First-principles data

r2SCAN meta-GGA run on K3NaN4I2 (space group Cm) finished: mean distance from the I site to its 6 nearest neighbours = 3.386 Å
r2SCAN meta-GGA run on KNaTl2I4 (space group P2/m) finished: mean distance from the I site to its 6 nearest neighbours = 3.470 Å